Simulation summary

We ran optB88-vdW//rev-vdW-DF2 on CH₂C(C)CH(ads) on Ru(0001) (remark: the same calculation in rev-vdW-DF2 missed its lab check) and found that its E_f (vs. CH₄(g), H₂(g)) is 4.07 eV.
We ran optB88-vdW//rev-vdW-DF2 on atomic Si adsorbed on Si-terminated TaSi2(10-12) (remark: the same calculation in rev-vdW-DF2 missed its lab check) and found that its E_f (vs. SiH₄(g), H₂(g)) is -0.26 eV.
We ran DD-PBE0 on H interstitial in an amorphous Ga-Zn mixed oxide (Ga:Zn = 5:1 by moles of metal) (site mean, EF set to the CBM, μ = ½E(H₂)) (remark: a learned potential made the glass; not checked against measurements) and found that its ΔEf (charge +1) is 0.56 eV and its ΔEf for q = -1, considering only hydridic H for q = -1 is 0.03 eV.
When H_i near the o-HfO₂(100)/a-SiO₂ interface (0.8 Å into the amorphous SiO2 from interface 2, bonded to 1 O at charge +1, bonded to 2 Hf at charge -1, Fermi level at the VBM of orthorhombic HfO2, against H2 molecules) is calculated with DFT (r2SCAN) (remark: one site in one model; the H stays a proton, with its electrons on the stack's own atoms; not checked against measurements), the ΔEf, charge state 0 is 2.20 eV.
We ran HISS on H_i near the o-Hf₀.₅Zr₀.₅O₂(100)/a-SiO₂ interface (4.0 Å into the orthorhombic Hf0.5Zr0.5O2 from interface 2, bonded to 1 O at charge +1, bonded to 2 Hf + 1 Zr at charge -1, Fermi level at the VBM of orthorhombic Hf0.5Zr0.5O2, against H2 molecules) (remark: one site in one model; the H stays a proton, with its electrons on the stack's own atoms; not checked against measurements) and found that its ΔEf, charge state 0 is 2.31 eV.
When the N dopant at the O site of amorphous In-Zn-O with cation ratio In:Zn = 1:3 (replacing O that was bonded to Zn at 1.93, 1.96 and 2.19 Å and In at 2.17 Å, Fermi energy at the conduction band edge, with respect to ½N₂ and ½O₂) is calculated with HSE06 (relaxed in HSE06) (remark: a learned potential made the glass; not checked against measurements, and a related check on crystals missed; one site in one model), the ΔEf (charge +1) is 4.79 eV, the ΔEf (charge 0) is 4.48 eV and the ΔEf (charge -1) is 3.90 eV.
We ran RPBE//rev-vdW-DF2 on the SiH₂Cl adsorbate on the Si termination of TiSi₂(111) (C54 structure) with an existing chlorine adlayer of 10.3 atoms nm⁻² (supercell area of 1.36 nm²) (remark: the same calculation in rev-vdW-DF2 missed its lab check on clean surfaces; the surface itself rearranges; an adsorbed state may be short-lived; the layer has a lower arrangement that the search missed; may include a further rebuilding of the surface) and found that its formation energy relative to SiH₄(g), HCl(g) and H₂(g) is -0.01 eV and its weakening of adsorption relative to the clean surface (positive if weaker) is 0.67 eV.
We ran DD-PBE0 on O interstitial in an amorphous In-Ga mixed oxide (In:Ga = 3:1 by moles of metal) (at a site where it rests at charge 0 as a peroxide ion, with O bonded to Ga at 2.03 Å, Ga at 2.03 Å, In at 2.22 Å, and O bonded to In at 2.25 Å, In at 2.29 Å, Fermi level at the conduction band minimum, against ½O2) (remark: a learned potential made the glass; not checked against measurements, and a related check on crystals missed; a single hole may be bound too weakly; one site in one model) and found that its ΔEf (charge -1) is 0.44 eV.
We ran r²SCAN+rVV10//rev-vdW-DF2 on SiH₂OH adsorbed on the Si-terminated Mo₅Si₃(110) surface (remark: the same calculation in rev-vdW-DF2 missed its lab check) and found that its formation energy relative to H₂O(g), SiH₄(g) and H₂(g) is -2.27 eV.
We ran RPBE//rev-vdW-DF2 on CHC(ads) on Mo(111) (remark: the same calculation in rev-vdW-DF2 missed its lab check) and found that its E_f (vs. CH₄(g), H₂(g)) is 2.07 eV.
We ran DFT (r2SCAN) on F on O's site in amorphous Ga-Zn oxide (Ga:Zn = 1:1) (at an O site originally bonded to Ga at 1.88 Å, Ga at 1.88 Å, Ga at 1.97 Å, Fermi level at the conduction band minimum, against ½F2 and ½O2) (remark: a learned potential made the glass; not checked against measurements; one site in one model) and found that its ΔEf (charge +1) is 0.27 eV and its ΔEf (charge -1) is 0.93 eV.
We ran optB88-vdW//rev-vdW-DF2 on SiH₃ on Si-terminated TiSi(210) (b < c < a setting) (remark: the same calculation in rev-vdW-DF2 missed its lab check) and found that its E_f (vs. SiH₄(g), H₂(g)) is -0.84 eV.
When amorphous indium gallium oxide (In:Ga = 2:1) with self-trapped holes forming a peroxide defect of charge +2 (in a few-Å radius around a VBM O site, initial first shell: 3 In at 2.02, 2.07, 2.14 Å, εF at the CBM, w.r.t. the pristine host film) is calculated with HISS (remark: a learned potential made the glass; not checked against measurements, and a related check on crystals missed; one site in one model), the ΔEf (charge +2) is 3.71 eV.
We ran HSE06 (relaxed in HSE06) on the F dopant at the O site of amorphous In-Ga-O with cation ratio In:Ga = 1:2 (O site, pre-defect bonds 1.89/2.10 Å to Ga and 2.21/2.24 Å to In, EF = EC, vs. ½F₂ and ½O₂) (remark: a learned potential made the glass; not checked against measurements; one site in one model; includes a lasting rearrangement of the glass) and found that its ΔEf (charge -1) is 0.41 eV.
We ran rev-vdW-DF2 on Ti(N(CH3)2)Cp adsorbed on Al-terminated Al3Ti(110) (remark: this method missed its lab check) and found that its ΔEf [Ti(s), CH₄(g), NH₃(g), H₂(g) reference] is 4.75 eV.
When CHCC adsorbed on Si-terminated tetragonal MoSi2(112) is calculated with rev-vdW-DF2 (remark: this method missed its lab check), the E_f (vs. CH₄(g), H₂(g)) is 4.01 eV.